DFT results

1. BiSbSeTe2, two-dimensional (2D) nanosheet, under an in-plane biaxial strain of +1.5%: GGA-PBE (remark: doubtful) conduction band minimum below the vacuum level 4.52 eV
2. MnFe2Ni9 (Cmmm), +3% biaxial strain in the (100) plane: GGA-PBEsol longest Ni–X distance (X = first-shell neighbor) 2.592 Å, relative change in the (100) interplanar spacing -1.737 %